cubic Ra$_2$LaOsO$_6$ (space group Fm-3m) | r2SCAN+rVV10 | magnetic moment: 0.30 μB/atom
C5H4As2O3Se2 (space group P-1), at 2 GPa | DFT (LDA) | electron effective mass: 1.49 m_e